Simulation summary

YAG (Y3Al5O12) [Ia-3d], Ir on Y's site, in the growth that favours it most, with chemical potentials relative to the elements of 0 eV for Ir and -7.94 eV for Y by r2SCAN with HSE06 band edges (remark: not checked against measurements) -> formation energy with Fermi level at valence band top (charge +2) -1.28 eV, formation energy with Fermi level at valence band top (charge +1) 0.35 eV, formation energy with Fermi level at valence band top (charge 0) 3.19 eV, formation energy with Fermi level at valence band top (charge -1) 6.98 eV, formation energy with Fermi level at valence band top (charge -2) 11.13 eV, formation energy with Fermi level in mid gap 3.19 eV
reaction Nb(CH₃)₃Cl₂* → Nb(CH₂)(CH₃)₂Cl₂* + H* on Si-terminated NbSi₂(101̄2) precovered with 9.8 H per nm², 1.53 nm² cell by harmonic transition-state theory on r2SCAN+rVV10//rev-vdW-DF2 (remark: the same calculation in rev-vdW-DF2 missed its lab check on clean surfaces' barriers; the surface itself rearranges; the layer rearranges into a higher form than its reference, and a lower one may exist; may be too fast, as any rise to the separated fragments isn't counted) -> log10 of the reaction probability per collision from the gas (300 °C, if the layer doesn't block it) -6.1
OH-terminated m-HfO₂(1̄11) (terminal OH: 2.3 nm⁻², bridging OH: 2.3 nm⁻²), surface Hf atom (bonded to 6 O, and to F of the adsorbate; 1.8 Å below the adsorbate-free surface's top heavy atom) beside intact adsorbed CH3F, coverage 0.76 per nm² by r2SCAN ΔSCF on r2SCAN+rVV10 geometries (remark: its lab check passed, but had no case like this; its calibration, in a metal, may not carry over; less sure for a transition metal in a compound) -> core-level Hf 4f7/2 binding energy (from the vacuum level of the adsorbate-free surface, calibrated to one measured line) 21.59 eV
pristine Al-O bond near the interface of non-crystalline Al₂O₃ on SnO(001), 0.4 Å into the amorphous Al2O3 from interface 1, total charge 0, reaction: Al-O + H2 → Al-H + H-O by RPBE (remark: one path at one site in one model; an end point may not be fully relaxed; may include a change elsewhere in the stack; no saddle lies above both ends; not checked against measurements) -> forward barrier 0.16 eV
W_Ti-doped cubic SrTiO₃ (Pm-3m) at 3.7% Ti-site occupancy (6.2×10^20 cm^-3), periodic array of neutral dopants, at the undoped r2SCAN lattice, no spin-orbit coupling by TASK on r2SCAN geometries (remark: not checked against measurements) -> number of free electrons per dopant 2
gas-phase CH₄ activation by Co(CO)₃ through oxidative addition to yield CoH(CH₃)(CO)₃ by transition-state theory with Eckart tunneling on CCSD(T)//ωB97X-D3(BJ) (remark: the same calculation in ωB97M-V missed its lab check on rates; a large T1 diagnostic; may be far slower at low pressure; its basis overbinds saddles with such heavy atoms, so the barrier is probably too low) -> log10 of the rate constant in cm³ molecule⁻¹ s⁻¹ (100 °C, high-pressure limit) -20.4, log10 of the rate constant in cm³ molecule⁻¹ s⁻¹ (200 °C, high-pressure limit) -18.6, log10 of the rate constant in cm³ molecule⁻¹ s⁻¹ (300 °C, high-pressure limit) -17.4, log10 of the rate constant in cm³ molecule⁻¹ s⁻¹ (400 °C, high-pressure limit) -16.6
gas-phase dissociative ionization e⁻ + TiCl(NMe2)2 → TiCl(NMe2) + NMe2⁺ (rearranged) + 2 e⁻ by B2GP-PLYP-D3(BJ)//ωB97X-D3(BJ) (remark: not checked against measurements) -> thermochemical threshold energy at 0 K 9.36 eV
single H adatom on the Rh(110) surface by r2SCAN+rVV10 (remark: not checked against measurements; the slab's magnetism may be an artefact) -> adsorption energy from the free atom (negative if bound) -2.833 eV